formula; system; method; remark; quadrupole interaction constant C_Q of the ⁷¹Ga nucleus [MHz]; quadrupole asymmetry parameter η
a-In-Ga-O (cation ratio In:Ga = 1:2); "Ga atom (bonded to 4 O; 2.77 Å from the defect) at interstitial H (charge -1; as H on metal; nearest metals Ga at 1.5 Å, Ga at 2.1 Å, In at 2.8 Å, Ga at 2.8 Å and In at 2.9 Å)"; r²SCAN; "such values missed their lab check; a learned potential made the glass; usually not the lowest form at this charge"; -20.6; 0.72